| Compound | System | Method | Adsorbate net charge from Bader charge analysis [e] | Change in work function due to adsorption [eV] | Harmonic ν_max of the adsorbate [cm-1] |
|---|---|---|---|---|---|
| atomic Cl adsorbed on Si-terminated CoSi2(111) precovered with 16.1 Si per nm² | 1.12 nm² cell | rev-vdW-DF2 | -0.73 | 0.08 | 331 |
| HBr adsorbed on Br-precovered Mo(110) with 6.2 Br atoms per nm² | 1.12 nm² cell | rev-vdW-DF2 | -0.03 | -0.10 | 1886 |